Formula, Case, Method, Effective coordination number around H, Mean bond length around H [Å]
tetragonal (P42/nmc) ZrO2 with Y on 6.25% of the cation sites and H on 3.12% of the anion sites, "stress-free, one quasi-random Zr30Y2O62H2 cell", r2SCAN+rVV10, 2.8, 2.147